Relaxed structures from a DFT study of an O vacancy near the interface of nitrided SiO2 on Si(001)

They can include metastable forms and reference structures, such as a clean host or a free molecule. Learned potentials proposed many of the starting structures, and made any amorphous part.

A periodic cell (H5N9O78Si169, charge +2), relaxed in r2SCAN:
261
Lattice="12.1738 0 0 0 12.1738 0 0.1774 0.0424 29.7856" pbc="T T T"
O 0.741 5.781 0.108
O 4.87 9.844 0.152
O 7.219 2.599 0.311
Si 10.706 11.709 0.342
Si 1.624 0.294 0.378
Si 4.028 5.382 0.547
Si 8.769 3.052 0.568
Si 10.753 7.91 0.597
Si 6.368 10.358 0.603
Si 5.784 1.923 0.671
O 1.268 3.422 0.652
Si 8.483 6.999 0.742
Si 3.422 9.289 0.718
Si 0.071 6.357 1.533
Si 9.793 1.254 1.733
Si 1.41 2.215 1.752
Si 10.94 9.88 1.839
Si 4.853 3.67 1.905
Si 8.614 4.967 1.895
Si 3.756 7.294 1.866
Si 7.348 8.648 1.917
Si 6.107 0.035 1.993
Si 2.427 10.94 1.974
Si 11.644 1.838 3.102
Si 10.566 5.452 3.085
Si 1.835 6.76 3.11
Si 8.027 0.613 3.215
Si 6.737 4.325 3.199
Si 5.551 7.918 3.243
Si 3.08 2.973 3.252
Si 9.159 9.289 3.263
Si 0.603 10.305 3.256
Si 4.249 11.643 3.301
Si 0.037 0.028 4.537
Si 7.378 2.474 4.53
Si 11.058 3.653 4.515
Si 2.428 4.888 4.48
Si 9.856 7.328 4.45
Si 6.146 6.107 4.602
Si 1.255 8.502 4.587
Si 4.899 9.76 4.572
Si 3.704 1.247 4.688
Si 8.574 11.033 4.67
Si 5.577 1.859 5.948
Si 9.209 3.08 5.883
Si 0.664 4.276 5.91
Si 4.268 5.488 5.88
Si 8.025 6.721 5.87
Si 11.603 7.916 5.92
Si 3.088 9.132 5.93
Si 6.721 10.378 5.945
Si 1.841 0.619 5.956
Si 10.43 11.613 5.963
Si 6.139 0.022 7.308
Si 9.804 1.27 7.283
Si 1.266 2.468 7.293
Si 4.918 3.688 7.273
Si 8.601 4.905 7.259
Si 0.047 6.097 7.275
Si 3.695 7.3 7.278
Si 7.375 8.531 7.258
Si 11.02 9.751 7.286
Si 2.472 10.954 7.289
Si 7.984 0.626 8.635
Si 3.1 3.065 8.646
Si 6.753 4.308 8.617
Si 10.408 5.509 8.643
Si 1.871 6.702 8.645
Si 5.541 7.91 8.619
Si 9.185 9.146 8.636
Si 4.302 11.576 8.643
Si 11.619 1.868 8.651
Si 0.667 10.332 8.658
Si 3.692 1.226 9.994
Si 7.367 2.463 9.96
Si 11.03 3.7 10.002
Si 2.509 4.896 10.018
Si 6.152 6.114 10.017
Si 9.789 7.328 10.014
Si 1.26 8.505 10.032
Si 4.903 9.732 9.986
Si 8.579 10.967 9.995
Si 0.059 12.185 9.973
Si 5.538 1.85 11.308
Si 9.192 3.089 11.317
Si 6.736 10.34 11.329
Si 10.425 11.563 11.331
Si 1.868 0.602 11.355
Si 0.684 4.284 11.372
Si 4.326 5.532 11.4
Si 7.976 6.708 11.388
Si 11.601 7.916 11.403
Si 3.086 9.116 11.385
Si 9.847 1.257 12.616
Si 6.093 12.174 12.643
Si 1.322 2.445 12.702
Si 4.988 3.674 12.685
Si 8.592 4.864 12.739
Si 7.337 8.539 12.73
Si 2.421 10.936 12.729
Si 12.223 6.08 12.756
Si 3.705 7.344 12.818
Si 11 9.768 12.75
Si 7.982 0.659 13.869
Si 11.657 1.827 14.031
Si 3.184 3.056 14.021
Si 4.259 11.554 14.026
Si 6.775 4.26 14.109
Si 10.419 5.394 14.126
Si 1.83 6.72 14.148
Si 9.164 9.148 14.076
Si 5.566 7.957 14.18
Si 0.619 10.338 14.182
Si 8.519 11.082 15.296
Si 3.737 1.219 15.374
Si 7.384 2.363 15.36
Si 2.518 4.833 15.38
Si 9.792 7.265 15.367
Si 12.226 0.061 15.491
Si 11.053 3.551 15.509
Si 6.163 6.046 15.505
Si 4.926 9.853 15.513
Si 1.192 8.514 15.594
Si 5.737 1.28 16.618
Si 6.571 11.209 16.63
Si 9.326 2.399 16.676
Si 0.884 3.863 16.742
Si 4.173 5.801 16.74
Si 7.938 6.977 16.723
Si 10.125 12.152 16.65
Si 1.869 0.92 16.768
Si 3.193 8.868 16.812
Si 11.386 8.058 16.864
O 3.715 7.34 17.05
O 7.314 8.521 17.01
H 10.795 9.425 16.966
O 1.391 2.398 17.319
H 5.602 1.79 18.011
O 0.724 4.883 18.004
O 2.327 12.149 18.033
O 9.005 3.105 18.157
O 4.244 5.147 18.239
N 7.187 10.827 18.338
N 10.033 11.327 18.292
O 0.456 10.425 18.386
Si 7.081 9.113 18.513
N 3.046 9.479 18.453
Si 8.458 11.926 18.503
Si 1.996 10.775 18.83
Si 8.412 6.681 19.024
O 5.605 8.752 19.011
Si 11.201 7.442 19.202
Si 11.247 10.517 19.193
O 8.148 8.283 19.431
O 8.311 1.003 19.542
Si 8.401 2.672 19.592
Si 0.862 5.239 19.573
O 7.176 5.795 19.554
Si 4.116 8.737 19.615
N 9.961 6.212 19.68
O 0.438 6.812 19.737
Si 3.838 5.587 19.753
O 6.921 3.239 19.948
O 3.771 7.193 19.959
N 10.926 9.013 20.022
O 2.361 5.003 20.11
O 11.902 4.374 20.348
O 1.978 10.992 20.431
O 11.518 11.719 20.369
Si 6.563 4.709 20.576
Si 10.386 4.839 20.738
O 4.969 4.905 20.695
N 9.416 3.334 20.833
O 4.1 9.63 20.974
Si 10.595 11.879 21.614
Si 10.623 8.988 21.723
Si 2.947 10.545 21.655
O 7.364 4.984 21.96
O 9.926 0.991 22.074
O 9.361 8.156 22.234
O 10.148 10.519 22.21
O 10.475 5.378 22.283
O 3.446 11.926 22.319
Si 9.305 2.497 22.357
O 11.95 8.656 22.556
O 2.189 9.63 22.741
O 7.857 2.198 23.007
O 5.822 0.526 23.05
O 10.383 3.051 23.39
Si 7.053 5.613 23.423
O 5.458 5.509 23.471
Si 4.293 0.324 23.564
O 0.415 4.487 23.632
Si 10.988 4.543 23.587
O 7.448 7.173 23.617
Si 0.912 9.175 23.601
Si 8.743 8.137 23.761
Si 6.959 1.217 23.979
O 2.902 5.234 23.966
O 3.836 1.776 24.15
O 8.41 9.632 24.306
O 0.379 10.459 24.416
O 7.888 0.048 24.538
O 7.8 4.716 24.542
Si 4.364 5.433 24.63
H 9.736 7.534 24.641
O 1.234 7.973 24.61
Si 1.593 4.658 24.722
O 4.178 11.399 24.742
O 10.354 5.066 24.965
O 10.281 11.487 24.974
Si 8.732 10.998 25.141
O 6.175 1.966 25.212
Si 4.613 2.465 25.436
O 1.873 3.302 25.543
O 4.649 4.087 25.487
O 4.486 6.806 25.47
Si 8.959 4.62 25.683
Si 11.646 10.947 25.668
O 1.173 5.689 25.866
O 5.352 9.389 25.907
Si 0.827 7.231 25.998
Si 4.362 10.662 26.156
O 9.062 3.117 26.262
O 11.432 7.292 26.334
Si 5.22 7.859 26.466
O 0.319 12.022 26.504
O 11.216 9.788 26.683
O 2.965 10.031 26.704
O 8.417 10.779 26.698
O 6.682 7.325 26.817
N 3.768 2.044 26.892
O 8.65 5.626 26.879
Si 2.28 2.927 27.074
O 1.619 7.861 27.234
O 9.152 8.181 27.235
Si 10.749 8.384 27.304
O 4.863 11.756 27.254
O 10.79 1.471 27.48
Si 8.091 6.993 27.508
Si 9.394 2.254 27.608
O 1.147 2 27.711
O 4.229 7.947 27.746
Si 2.827 8.774 27.733
Si 12.235 0.828 27.776
N 8.234 1.037 27.884
H 7.267 1.339 27.9
Si 4.214 0.855 28.052
O 2.324 4.233 28.052
Si 8.465 11.539 28.134
O 9.541 3.313 28.841
O 11.286 8.245 28.804
O 9.9 11.299 28.878
O 2.953 0.424 28.975
O 5.356 1.496 29.003
O 7.318 10.823 29.018
O 7.902 6.799 29.083
H 5.108 5.617 29.167
O 2.548 9.225 29.243
N 0.22 0.1 29.355
Si 2.082 4.7 29.606

A periodic cell (H5N9O78Si169, charge +2), relaxed in r2SCAN:
261
Lattice="12.1738 0 0 0 12.1738 0 0.1774 0.0424 29.7856" pbc="T T T"
O 0.754 5.763 0.141
O 4.861 9.829 0.162
Si 10.696 11.719 0.327
Si 1.616 0.273 0.361
O 7.214 2.577 0.352
Si 4.038 5.373 0.546
Si 8.759 3.05 0.561
O 1.297 3.399 0.648
Si 10.774 7.888 0.585
Si 6.36 10.352 0.583
Si 5.775 1.903 0.67
Si 8.494 6.984 0.716
Si 3.406 9.261 0.684
Si 0.082 6.345 1.555
Si 9.798 1.257 1.749
Si 1.419 2.205 1.756
Si 10.938 9.874 1.825
Si 4.859 3.668 1.921
Si 8.615 4.964 1.911
Si 3.757 7.28 1.878
Si 7.351 8.633 1.903
Si 6.105 0.018 2.011
Si 2.421 10.918 1.965
Si 11.651 1.836 3.106
Si 10.568 5.442 3.093
Si 1.84 6.758 3.125
Si 8.029 0.609 3.215
Si 6.744 4.318 3.207
Si 5.557 7.917 3.237
Si 9.161 9.282 3.248
Si 0.596 10.304 3.246
Si 3.088 2.967 3.26
Si 4.241 11.625 3.297
Si 11.066 3.65 4.534
Si 2.434 4.887 4.502
Si 9.862 7.322 4.462
Si 0.043 0.027 4.55
Si 7.382 2.47 4.552
Si 6.153 6.105 4.613
Si 1.259 8.504 4.599
Si 4.908 9.751 4.587
Si 3.704 1.24 4.697
Si 8.582 11.025 4.675
Si 9.22 3.076 5.896
Si 0.669 4.278 5.924
Si 4.277 5.49 5.89
Si 8.03 6.72 5.878
Si 11.607 7.922 5.929
Si 3.09 9.136 5.938
Si 1.846 0.62 5.966
Si 5.58 1.852 5.958
Si 6.73 10.381 5.952
Si 10.436 11.609 5.97
Si 6.149 0.022 7.327
Si 9.815 1.268 7.304
Si 1.272 2.471 7.313
Si 4.923 3.688 7.288
Si 8.61 4.904 7.276
Si 0.056 6.104 7.296
Si 3.701 7.304 7.294
Si 7.387 8.532 7.272
Si 11.029 9.753 7.308
Si 2.483 10.96 7.306
Si 7.995 0.63 8.65
Si 6.763 4.311 8.63
Si 5.547 7.918 8.628
Si 11.631 1.869 8.672
Si 3.105 3.075 8.66
Si 10.416 5.517 8.66
Si 1.88 6.712 8.663
Si 9.193 9.151 8.651
Si 0.679 10.341 8.674
Si 4.31 11.582 8.657
Si 0.077 0.016 10.002
Si 3.697 1.236 10.004
Si 7.377 2.468 9.977
Si 11.041 3.705 10.022
Si 2.523 4.909 10.039
Si 6.164 6.125 10.028
Si 9.8 7.337 10.036
Si 4.915 9.739 10.002
Si 8.59 10.972 10.013
Si 1.276 8.522 10.052
Si 5.543 1.86 11.311
Si 9.203 3.097 11.334
Si 6.741 10.351 11.343
Si 10.432 11.574 11.35
Si 1.891 0.609 11.381
Si 0.702 4.295 11.391
Si 4.345 5.551 11.417
Si 7.982 6.726 11.41
Si 11.612 7.939 11.418
Si 3.101 9.134 11.407
Si 9.849 1.263 12.638
Si 6.095 12.19 12.646
Si 1.33 2.451 12.722
Si 5.004 3.685 12.688
Si 8.599 4.878 12.75
Si 12.234 6.101 12.76
Si 3.736 7.37 12.838
Si 7.358 8.563 12.755
Si 11.012 9.785 12.775
Si 2.45 10.948 12.769
Si 7.967 0.664 13.867
Si 11.67 1.83 14.044
Si 3.215 3.057 14.031
Si 6.789 4.261 14.129
Si 10.432 5.427 14.13
Si 9.166 9.195 14.119
Si 4.297 11.565 14.066
Si 1.85 6.745 14.155
Si 5.586 7.997 14.223
Si 0.63 10.364 14.203
Si 8.543 11.146 15.33
Si 3.789 1.237 15.406
Si 7.425 2.366 15.37
Si 2.545 4.848 15.361
Si 9.807 7.297 15.374
Si 12.214 0.067 15.525
Si 11.062 3.582 15.49
Si 6.192 6.066 15.505
Si 1.201 8.532 15.601
Si 5.009 9.909 15.592
Si 10.146 0.023 16.689
Si 1.886 0.926 16.748
Si 5.783 1.306 16.667
Si 9.387 2.43 16.679
Si 0.904 3.881 16.72
Si 4.187 5.827 16.742
Si 7.956 6.994 16.751
Si 3.214 8.905 16.82
Si 6.667 11.254 16.785
Si 11.399 8.063 16.89
H 10.81 9.431 16.946
O 3.728 7.367 17.012
O 7.303 8.518 17.04
O 1.405 2.415 17.283
H 5.591 1.909 18.011
O 0.751 4.913 17.964
O 2.337 12.153 18.008
O 9.02 3.25 18.092
O 4.225 5.169 18.23
N 10.029 11.362 18.223
O 0.45 10.438 18.396
N 7.266 10.81 18.437
N 3.038 9.495 18.454
Si 7.075 9.111 18.556
Si 1.98 10.797 18.832
Si 8.409 6.678 19.048
O 5.585 8.741 19.018
O 8.194 1.118 19.237
Si 11.182 7.444 19.239
Si 11.228 10.556 19.204
Si 8.586 11.69 19.184
Si 8.372 2.716 19.49
O 7.133 5.827 19.529
O 8.131 8.265 19.467
Si 0.845 5.227 19.552
Si 4.097 8.748 19.625
N 9.95 6.189 19.675
O 0.423 6.794 19.744
Si 3.811 5.597 19.753
O 6.891 3.283 19.875
O 3.728 7.203 19.95
N 10.89 8.996 20.005
O 2.343 4.99 20.096
O 11.881 4.328 20.269
O 1.988 11.044 20.422
Si 6.541 4.724 20.546
O 11.332 11.615 20.45
Si 10.367 4.782 20.698
O 4.946 4.923 20.689
N 9.373 3.312 20.779
O 4.076 9.638 20.981
Si 9.854 11.693 21.172
Si 10.558 9.037 21.731
Si 2.932 10.58 21.651
O 7.346 4.996 21.929
O 9.629 0.872 21.956
O 10.501 5.297 22.246
O 9.927 10.463 22.198
Si 9.263 2.397 22.282
O 9.413 8.036 22.277
O 3.473 11.945 22.316
O 11.918 8.748 22.549
O 2.178 9.684 22.751
O 5.843 0.538 23.07
O 7.83 2.283 23.074
O 10.402 2.929 23.286
Si 7.027 5.617 23.387
Si 11.001 4.412 23.514
O 5.436 5.443 23.461
Si 4.311 0.332 23.562
O 0.434 4.373 23.59
O 7.362 7.192 23.566
Si 0.9 9.184 23.582
Si 8.705 8.094 23.75
Si 6.983 1.235 23.994
O 2.89 5.22 24.006
O 3.848 1.778 24.166
O 8.384 9.588 24.329
O 7.905 0.05 24.547
O 7.794 4.769 24.536
O 1.268 7.909 24.507
Si 4.364 5.405 24.637
O 0.434 10.369 24.564
Si 1.562 4.62 24.706
H 9.589 7.44 24.708
O 4.194 11.407 24.748
O 10.389 4.956 24.904
O 10.286 11.417 25.025
Si 8.729 10.969 25.119
O 6.18 1.94 25.261
Si 4.625 2.454 25.448
O 4.646 4.075 25.525
O 4.53 6.786 25.466
O 1.862 3.286 25.564
Si 8.979 4.625 25.631
Si 11.658 10.937 25.721
O 1.07 5.655 25.824
Si 0.828 7.224 25.904
O 5.372 9.381 25.905
Si 4.378 10.652 26.144
O 11.439 7.399 26.247
O 9.023 3.131 26.262
Si 5.257 7.846 26.451
O 0.316 12.076 26.504
O 2.986 10.02 26.707
O 8.38 10.77 26.691
O 8.743 5.66 26.833
O 6.725 7.334 26.825
N 3.764 2.032 26.908
O 11.255 9.871 26.863
Si 2.286 2.927 27.081
O 1.657 7.814 27.152
O 9.191 8.211 27.309
Si 10.792 8.409 27.318
O 4.871 11.738 27.266
O 10.788 1.516 27.527
Si 8.145 6.994 27.486
Si 9.373 2.273 27.59
H 7.259 1.32 27.689
O 4.259 7.928 27.735
Si 2.842 8.732 27.688
Si 12.232 0.862 27.774
O 1.159 2.021 27.772
N 8.219 1.047 27.861
Si 4.207 0.834 28.045
O 2.339 4.247 28.052
Si 8.442 11.546 28.103
O 9.504 3.328 28.84
O 11.356 8.135 28.802
O 9.859 11.334 28.898
O 2.951 0.386 28.978
O 5.33 1.478 29.026
O 7.301 10.836 29.014
O 7.937 6.739 29.064
H 5.138 5.618 29.185
O 2.545 9.159 29.215
N 0.21 0.105 29.36
Si 2.093 4.691 29.602

A periodic cell (H5N9O78Si169, charge +1, net moment 1 μB), relaxed in r2SCAN:
261
Lattice="12.1738 0 0 0 12.1738 0 0.1774 0.0424 29.7856" pbc="T T T"
O 0.745 5.816 0.128
O 4.85 9.825 0.087
Si 1.647 0.335 0.393
O 7.213 2.614 0.373
Si 10.707 11.748 0.364
Si 8.755 3.089 0.608
Si 4.032 5.395 0.572
Si 10.745 7.93 0.617
Si 3.387 9.279 0.648
Si 6.337 10.357 0.58
Si 5.767 1.957 0.707
O 1.258 3.451 0.675
Si 8.486 6.997 0.778
Si 0.067 6.379 1.555
Si 9.788 1.278 1.75
Si 1.421 2.243 1.772
Si 10.933 9.903 1.847
Si 4.854 3.697 1.947
Si 3.742 7.318 1.859
Si 7.33 8.661 1.91
Si 2.429 10.931 1.945
Si 6.083 0.031 1.98
Si 8.617 4.984 1.952
Si 11.65 1.844 3.114
Si 10.579 5.458 3.112
Si 1.837 6.77 3.123
Si 8.011 0.613 3.209
Si 6.738 4.336 3.239
Si 5.541 7.929 3.242
Si 0.61 10.31 3.249
Si 3.08 2.99 3.28
Si 9.149 9.297 3.261
Si 4.238 11.632 3.296
Si 0.045 0.027 4.539
Si 7.375 2.466 4.542
Si 11.066 3.652 4.532
Si 2.428 4.901 4.5
Si 9.857 7.338 4.458
Si 6.14 6.124 4.616
Si 1.256 8.512 4.594
Si 4.897 9.762 4.58
Si 3.701 1.239 4.688
Si 8.569 11.037 4.672
Si 9.213 3.069 5.889
Si 0.669 4.275 5.925
Si 4.271 5.489 5.895
Si 8.029 6.723 5.877
Si 11.607 7.919 5.928
Si 3.091 9.129 5.938
Si 1.844 0.613 5.963
Si 5.574 1.846 5.955
Si 6.723 10.374 5.952
Si 10.434 11.606 5.963
Si 6.142 0.013 7.318
Si 9.812 1.26 7.289
Si 1.27 2.461 7.299
Si 4.92 3.679 7.276
Si 8.604 4.896 7.26
Si 0.05 6.095 7.285
Si 3.698 7.298 7.289
Si 7.384 8.528 7.265
Si 11.024 9.747 7.295
Si 2.476 10.948 7.298
Si 7.993 0.61 8.641
Si 3.104 3.053 8.649
Si 6.761 4.289 8.619
Si 10.412 5.494 8.648
Si 5.553 7.896 8.622
Si 9.194 9.133 8.647
Si 11.628 1.853 8.659
Si 1.879 6.691 8.654
Si 0.675 10.321 8.668
Si 4.306 11.563 8.651
Si 3.692 1.215 9.995
Si 7.376 2.446 9.965
Si 11.038 3.683 10.008
Si 2.52 4.882 10.025
Si 6.164 6.095 10.016
Si 9.797 7.308 10.023
Si 1.27 8.491 10.04
Si 4.918 9.713 9.987
Si 8.591 10.953 10.005
Si 0.07 12.171 9.984
Si 5.539 1.828 11.302
Si 9.203 3.062 11.324
Si 6.747 10.318 11.332
Si 10.438 11.546 11.343
Si 1.88 0.582 11.367
Si 0.697 4.264 11.376
Si 4.347 5.507 11.401
Si 7.985 6.677 11.397
Si 11.613 7.89 11.408
Si 3.108 9.089 11.384
Si 9.854 1.235 12.633
Si 6.091 12.153 12.634
Si 1.328 2.428 12.711
Si 5.006 3.647 12.688
Si 7.349 8.51 12.73
Si 2.451 10.905 12.727
Si 8.605 4.83 12.752
Si 12.231 6.052 12.767
Si 3.726 7.314 12.819
Si 11.019 9.742 12.75
Si 7.966 0.633 13.858
Si 11.669 1.809 14.044
Si 3.204 3.03 14.021
Si 4.283 11.519 14.038
Si 6.797 4.203 14.126
Si 10.433 5.357 14.141
Si 1.854 6.683 14.145
Si 9.178 9.119 14.068
Si 5.585 7.922 14.184
Si 0.658 10.292 14.165
Si 8.521 11.054 15.26
Si 3.784 1.2 15.372
Si 7.421 2.311 15.398
Si 2.532 4.799 15.389
Si 9.813 7.243 15.362
Si 6.19 6.005 15.498
Si 4.944 9.809 15.532
Si 0.106 12.187 15.455
Si 11.052 3.523 15.554
Si 1.221 8.47 15.589
Si 10.194 12.092 16.537
Si 5.774 1.206 16.64
Si 1.91 0.884 16.726
Si 9.389 2.254 16.693
Si 4.2 5.764 16.729
Si 7.968 6.923 16.72
Si 6.598 11.129 16.667
Si 0.902 3.825 16.76
Si 3.207 8.821 16.834
Si 11.426 7.992 16.859
H 10.855 9.365 16.938
O 3.741 7.296 17.069
O 7.289 8.428 17.062
O 1.414 2.349 17.305
H 5.619 1.722 18.03
O 0.747 4.821 18.044
O 2.398 12.084 17.956
N 10.029 11.235 18.111
O 4.285 5.088 18.216
O 9.101 2.796 18.266
O 0.475 10.431 18.371
N 7.205 10.712 18.378
Si 8.461 11.854 18.4
N 3.03 9.412 18.482
Si 7.064 9.005 18.573
Si 2.013 10.76 18.809
Si 8.46 6.544 19.003
O 5.579 8.721 19.085
Si 11.23 10.53 19.118
Si 11.234 7.417 19.214
O 7.315 5.481 19.423
O 8.077 8.098 19.484
Si 0.917 5.219 19.601
Si 3.91 5.498 19.744
N 10.017 6.148 19.688
O 0.488 6.797 19.743
Si 4.083 8.67 19.663
Si 8.595 2.521 19.756
O 8.78 0.728 19.932
N 10.881 9.001 19.918
O 3.83 7.099 19.991
O 7.067 2.983 20.083
O 2.423 4.944 20.111
O 11.307 11.724 20.28
O 11.984 4.381 20.437
O 2.013 11.081 20.386
Si 6.664 4.526 20.549
O 5.067 4.753 20.621
Si 10.455 4.821 20.798
N 9.558 3.277 20.941
O 3.991 9.543 21.032
Si 9.923 12.098 21.013
O 9.315 10.66 21.393
Si 10.265 9.295 21.511
Si 2.869 10.546 21.652
O 7.437 4.969 21.907
O 10.052 0.93 22.213
O 9.285 8.215 22.166
O 10.476 5.388 22.334
O 3.458 11.867 22.369
Si 9.458 2.418 22.486
O 11.502 9.494 22.535
O 1.959 9.665 22.647
O 5.837 0.63 23.001
O 7.964 2.202 23.093
O 5.51 5.462 23.388
Si 7.106 5.593 23.369
O 10.496 3.059 23.506
Si 0.621 9.42 23.506
Si 4.328 0.353 23.55
Si 11.018 4.584 23.644
O 7.489 7.149 23.618
O 0.444 4.619 23.663
Si 8.769 8.15 23.715
O 2.958 5.284 23.916
Si 6.98 1.242 23.986
O 3.829 1.794 24.146
O 0.694 8.012 24.314
O 8.436 9.631 24.31
O 7.831 4.694 24.499
Si 4.429 5.457 24.562
H 9.801 7.556 24.555
O 0.507 10.586 24.601
O 7.823 12.191 24.563
Si 1.641 4.798 24.719
O 4.337 11.46 24.761
O 10.363 5.102 25.015
O 10.27 11.504 24.987
Si 8.729 11.003 25.146
O 6.175 1.993 25.211
O 4.612 6.856 25.348
Si 4.615 2.5 25.418
O 4.671 4.125 25.456
O 1.873 3.454 25.576
Si 8.947 4.644 25.68
Si 11.618 10.998 25.736
O 1.296 5.927 25.798
Si 0.669 7.389 25.823
O 5.394 9.438 25.98
Si 4.468 10.764 26.197
O 9.041 3.153 26.291
O 11.345 7.257 26.393
Si 5.19 7.888 26.456
O 0.243 12.057 26.625
O 11.139 9.787 26.677
O 8.414 10.802 26.711
O 8.568 5.665 26.84
O 3.049 10.237 26.767
N 3.759 2.106 26.883
O 1.477 8.25 26.908
O 6.599 7.36 26.979
Si 2.281 3.003 27.081
O 9.094 8.199 27.311
Si 10.696 8.394 27.335
O 4.969 11.879 27.279
O 10.788 1.584 27.573
Si 9.365 2.314 27.648
Si 8.045 6.997 27.56
O 4.045 7.917 27.601
Si 2.746 8.895 27.625
O 1.153 2.062 27.711
Si 12.22 0.915 27.843
N 8.229 1.069 27.906
H 7.255 1.349 27.867
Si 4.224 0.937 28.059
O 2.324 4.292 28.078
Si 8.47 11.567 28.141
O 11.271 8.271 28.826
O 9.477 3.39 28.871
O 9.911 11.348 28.885
O 2.964 0.467 28.973
O 5.323 1.619 29.027
O 7.33 10.84 29.029
O 7.927 6.715 29.128
H 5.104 5.628 29.185
O 2.494 9.196 29.184
N 0.224 0.175 29.409
Si 2.083 4.731 29.637
